Computed values

formula	space group	functional	remark	net magnetic moment [μB per atom]
Ag2MgSiSe4	I-42m, tetragonal	DFT (r2SCAN)	-	0.0
Li24FeNb7O32	R3m, rhombohedral	HSEsol	the magnetic order is undecided	0.0